crystal, case, functional, remark, "V_built-in (top-electrode minus bottom-electrode electron barrier, zero electric displacement) [V]"
ferroelectric Pca2_1 ZrO2(111) film sandwiched between Ru(0001) electrodes under short-circuit conditions, "6 cation planes thick, hcp Ru strained to fit the film, abrupt single-domain model, polarization counted from cubic fluorite, with 1/2 O removed and 1/2 F added for each outermost cation at its top interface", r2SCAN+rVV10, "not checked against measurements; such voltages were far off in lab checks, mostly with the wrong sign", -0.14